compound & space group & system & method & remark & classical e⁻ capture barrier (CCD curve crossing, q$_{initial}$ = -1) [eV] & Marcus barrier height for electron trapping at the defect with charge -1 [eV] \\
\hline
cubic boron arsenide & F$\bar{4}$3m & Ni$_\text{B}$ defect, net magnetization 2 μB (q = -1), 1 μB (q = -2) & r2SCAN & such barriers missed their lab check, and real ones can be far lower & 0.03 & 0.03 \\